Computed values

Within a mean-field microkinetic model on rev-vdW-DF2 (worse than guessing on published processes), thermal ALD of Rh on Rh(111) from [RhCl(PF3)2]2, then O3 (doses: 10 Pa for 2 s then 100 Pa for 10 s, with 5 s purges) (remark: this model missed its lab check; no growth of Rh, with solid RhO2 favoured; that may be false, as this functional puts deposition too far uphill) is found to have a net Rh growth per cycle (100 °C) of 0.00 atoms/nm², a net Rh growth per cycle (200 °C) of 0.00 atoms/nm², a net Rh growth per cycle (300 °C) of 0.00 atoms/nm² and a net Rh growth per cycle (400 °C) of 0.00 atoms/nm².